compound; system; method; remark; result
tetragonal (P42/nmc) Hf0.25Zr0.75O2 with La on 12.5% of the cation sites and compensating vacancies on 3.12% of the O sites; stress-free, one quasi-random Zr21Hf7La4O62 cell; r2SCAN+rVV10; the tetragonal cell is distorted, and is tetragonal only on average; "Q_Bader(La), mean 2.15 e; Q_Bader(Zr), mean 2.69 e; Q_Bader(Hf), mean 2.72 e; Q_Bader(O), mean -1.36 e"
Pca2₁ Hf₀.₅Zr₀.₅O₂ with 12.5% La on cation sites, compensated by vacancies on 3.12% of O sites; in-plane cell vectors of the polar phase's (111) plane scaled by +2% biaxial strain, own orientation of lowest energy, one special quasi-random Hf₁₄Zr₁₄La₄O₆₂ cell; r2SCAN+rVV10; the best-oriented polar phase is strongly distorted; "Q_Bader(La), mean 2.16 e; Q_Bader(Hf), mean 2.73 e; Q_Bader(Zr), mean 2.67 e; Q_Bader(O), mean -1.36 e"